Computed values

Hf6P2As in P-62m, #189; r2SCAN meta-GGA; mass per unit volume: 12.21 g/cc; mean NN distance: 2.713 angstrom; a: 7.120 angstrom; c-axis length: 3.742 angstrom; avg. NN distance at the P site (9 neighbors): 2.790 angstrom
BaSi4O9 in P-6c2, #188; HSE06 hybrid DFT; theoretical E_g^dir: 6.427 eV
Mn4CoRh7Al4 in P-43m; DFT (PBEsol); mass per unit volume: 8.842 g/cc; mean NN distance: 2.543 angstrom; a: 5.924 angstrom; avg. NN distance at the Rh site (8 neighbors): 2.570 angstrom
NiAgAl3 in Cm; DFT (PBEsol); mean density of states in a window of roughly ±0.2 eV centred on E_F: 0.304 states/eV per atom